an isolated pair of neutral H and Os atoms, lowest electronic state found, head-on collision, by centre-of-mass energy by scalar-relativistic CCSD(T) (remark: not checked against measurements; less sure, as one determinant describes the pair poorly) -> distance of closest approach (at 3000 eV) 0.130 Å
isolated neutral As–Sn diatomic system, lowest electronic state found, head-on collision, by centre-of-mass energy by scalar-relativistic r²SCAN (remark: not checked against measurements) -> distance of closest approach (at 1000 eV) 0.655 Å, distance of closest approach (at 3000 eV) 0.4662 Å